Compound & Space group & Functional & Result \\
\hline
monoclinic lanthanum mercury sulfide La2HgS4 & No. 12 & r2SCAN+rVV10 & zz component of the Hg electric-field-gradient tensor in its principal axis system -68.6 ×10²¹ V/m²; EFG asymmetry parameter η at the Hg site 0.00; Hg NQCC (absolute value) 642 MHz; highest NQR transition frequency for Hg 321 MHz \\
tetragonal BaSrTi2O6 (100) [perovskite (110)]/monoclinic BiScO3 (010) & - & r2SCAN+rVV10 with HSE06 band edges & valence band offset Ev(BaSrTi2O6) − Ev(BiScO3) -0.25 eV; conduction band offset Ec(BaSrTi2O6) − Ec(BiScO3) -0.46 eV \\
orthorhombic thulium ruthenium boride TmRuB2 & No. 62 & DFT-r2SCAN & first (lowest) plasmon energy 19.48 eV; hyperbolic bandwidth 0.00 eV \\
orthorhombic SrCa2Au intermetallic & No. 62 & DFT-r2SCAN & Ca NQCC (absolute value) 1.95 MHz; highest NQR transition frequency for Ca 0.408 MHz; zz component of the Au electric-field-gradient tensor in its principal axis system 15.7 ×10²¹ V/m²; EFG asymmetry parameter η at the Au site 0.68; Au NQCC (absolute value) 208 MHz; highest NQR transition frequency for Au 112 MHz \\
tetragonal FePd3Al4 intermetallic & No. 123 & r2SCAN + SOC & MAE per unit volume 0.099 MJ/m³; magnetocrystalline anisotropy energy 0.067 meV per magnetic atom \\
trigonal rubidium lead manganese bromide Rb3PbMn2Br9 & No. 164 & r2SCAN + SOC & orbital moment of Mn for c-axis magnetisation 0.014 μB; orbital moment of Mn for a-axis magnetisation 0.014 μB \\
orthorhombic Zr3Fe2Co intermetallic & No. 65 & r2SCAN + SOC & orbital moment of Fe for c-axis magnetisation 0.036 μB; orbital moment of Fe for a-axis magnetisation 0.035 μB \\
monoclinic Ba8RhAg2Au intermetallic & No. 10 & DFT-r2SCAN & Au NQCC (absolute value) 98.5 MHz; highest NQR transition frequency for Au 55.2 MHz \\